First-principles data

[rev-vdW-DF2] N2O adsorbed on Ir(111) precovered with 1.9 (EtCp) per nm², 1.61 nm² cell: d(N_ads–Ir_surf), shortest = 2.01 angstrom, d(O_ads–Ir_surf), shortest = 2.06 angstrom, intra-adsorbate N–N bond length = 1.22 angstrom, internal N-O bond length of the adsorbate = 1.37 angstrom